First-principles data

Q: What does r²SCAN give for monoclinic Ba8RhPd2In (P2/m, No. 10)?
A: The electrons per atom (filled shells, Ba 5p) is 6.0, the band centre from the Fermi level (filled shells, Ba 5p) is -14.28 eV, the electrons per atom (filled shells, Rh 4d) is 9.1, the band centre from the Fermi level (filled shells, Rh 4d) is -1.77 eV, the electrons per atom (filled shells, Pd 4d) is 9.7 and the band centre from the Fermi level (filled shells, Pd 4d) is -2.78 eV.

Q: What does r²SCAN give for tetragonal CrMnCo2 (I4/mmm, No. 139)?
A: The electrons per atom (filled shells, Cr 3d) is 5.1, the band centre from the Fermi level (filled shells, Cr 3d) is -2.15 eV, the electrons per atom (filled shells, Mn 3d) is 5.7, the band centre from the Fermi level (filled shells, Mn 3d) is -2.91 eV, the electrons per atom (filled shells, Co 3d) is 7.8 and the band centre from the Fermi level (filled shells, Co 3d) is -2.31 eV.

Task: estimate the r²SCAN result for monoclinic Li2BiSbSe4 (P2/m, No. 10).
Answer: electrons per atom (filled shells, Bi 6s) 2.0, band centre from the valence band top (filled shells, Bi 6s) -10.40 eV, electrons per atom (filled shells, Bi 6p) 2.3, electrons per atom (filled shells, Sb 5s) 2.0, band centre from the valence band top (filled shells, Sb 5s) -8.18 eV and electrons per atom (filled shells, Sb 5p) 2.4

Task: estimate the r²SCAN result for orthorhombic Ac2Ni2In (Cmmm, No. 65).
Answer: electrons per atom (filled shells, Ac 6d) 2.3, band centre from the Fermi level (filled shells, Ac 6d) -2.30 eV, electrons per atom (filled shells, Ac 5f) 0.4, band centre from the Fermi level (filled shells, Ac 5f) -1.80 eV, electrons per atom (filled shells, Ni 3d) 8.9 and band centre from the Fermi level (filled shells, Ni 3d) -1.66 eV

Q: What does r2SCAN+rVV10 give for monoclinic TiNbSe4 (P2/m, No. 10)?
A: The electrons per atom (filled shells, Ti 3d) is 2.7, the band centre from the Fermi level (filled shells, Ti 3d) is -2.96 eV, the electrons per atom (filled shells, Nb 4d) is 4.0, the electrons per atom (filled shells, Se 4p) is 4.4 and the band centre from the Fermi level (filled shells, Se 4p) is -3.32 eV.

Task: estimate the r²SCAN result for tetragonal Sr2LaPd (P4/nmm, No. 129).
Answer: electrons per atom (filled shells, La 5d) 2.1, band centre from the Fermi level (filled shells, La 5d) -2.07 eV, electrons per atom (filled shells, La 4f) 0.2, band centre from the Fermi level (filled shells, La 4f) -2.34 eV, electrons per atom (filled shells, Pd 4d) 9.3 and band centre from the Fermi level (filled shells, Pd 4d) -3.63 eV

Task: estimate the r²SCAN result for orthorhombic Zr2AlAs (Amm2, No. 38).
Answer: electrons per atom (filled shells, As 4p) 3.7 and band centre from the Fermi level (filled shells, As 4p) -4.75 eV

Task: estimate the r²SCAN result for tetragonal Mn2ZnGe (P4/mmm, No. 123).
Answer: electrons per atom (filled shells, Ge 4p) 3.6 and band centre from the Fermi level (filled shells, Ge 4p) -3.85 eV